Simulation summary

GGA-PBEsol predicts that La3AgN3 in P4/mmm (remark: without LO-TO splitting) has an ω_max(Γ) of 546 cm⁻¹. HSE gives In2 N4 Sc1 Y1 in #123 (remark: without LO-TO splitting) an ω_max(Γ) of 528 cm⁻¹. HSE predicts that AgTaCl6 in R-3 (at 0.5 GPa) (remark: without LO-TO splitting) has an ω_max(Γ) of 383 cm⁻¹. GGA-PBEsol predicts that Ga2 Ni1 V1 in #123 (remark: without LO-TO splitting) has an ω_max(Γ) of 279 cm⁻¹. SevenNet-l3i5 (machine-learned potential) predicts that Ag2ZnPbTe4 in I-4 (remark: without LO-TO splitting) has an ω_max(Γ) of 157 cm⁻¹. HSE predicts that L1₂-ordered Pt₃Ag (+0.8% biaxial strain in the (001) plane) (remark: without LO-TO splitting) has an ω_max(Γ) of 202 cm⁻¹. EAM (force field) gives D022 TiAl3 in I4/mmm (remark: doubtful: it relaxed to a cell whose proportions differ from the given one's by over 8%; without LO-TO splitting) an ω_max(Γ) of 286 cm⁻¹. PET-OMAD-S (machine-learned potential) gives Ag2 Ge1 Mg1 S4 in #111 (remark: without LO-TO splitting) an ω_max(Γ) of 352 cm⁻¹. GGA-PBEsol gives Co1 La1 Y1 in #71 (+1.6% uniaxial strain along [100]) (remark: without LO-TO splitting) an ω_max(Γ) of 187 cm⁻¹. PET-OMAD-S (machine-learned potential) gives Ag2 Ge1 Hg1 S2 Se2 in #42 (remark: without LO-TO splitting) an ω_max(Γ) of 335 cm⁻¹. HISS gives Au2 Hf1 in #191 (remark: without LO-TO splitting) an ω_max(Γ) of 169 cm⁻¹. GGA-PBEsol gives Ir3 Zn1 in #123 (remark: without LO-TO splitting) an ω_max(Γ) of 214 cm⁻¹.